With PBEsol on rescaled r²SCAN geometries, we obtain for a free-standing 0.67 nm thick (010) film of NiSi (space group Pnma) (4 atomic layers, with 3.5 F atoms/nm² adsorbed in an ordered layer on the top face) (remark: not checked against measurements) a fluorine adsorption energy ΔE_ads per adatom (referenced to ½ F₂, negative if favorable, without zero-point correction) of -4.21 eV.